DFT results

Compound  Space group  Theory  Shear elastic modulus [GPa]  Modulus of elasticity in tension [GPa]  Poisson's ratio  D_calc [g/cc]  Bulk modulus (K) [GPa]  A_U
La3SbSe2  Immm  r2SCAN+rVV10  36.2  92.2  0.27  6.35  68.0  2.2
monoclinic W3Al4Ge2  No. 5  r2SCAN  108  272  0.25  9.90  182  0.68
orthorhombic Mg3VO4  No. 65  r2SCAN+U  127  306  0.20  4.10  172  0.01
tetragonal BaAgAu2Si  No. 123  r2SCAN  11.7  33.2  0.42  9.09  65.8  13